DFT results

Formula	Space group	Method	Crystal density [g/cm³]	Energy relative to competing phases [meV/atom]	E_coh per atom [eV per atom]	expt.
cadmium diarsenide (CdAs2)	P21/c, monoclinic	r2SCAN+rVV10	5.37	24	2.59	CdAs2 (tetragonal, I4122): density 5.64 g/cm³
NaGeVO5	P21/c	r2SCAN+rVV10	4.03	56	5.28	-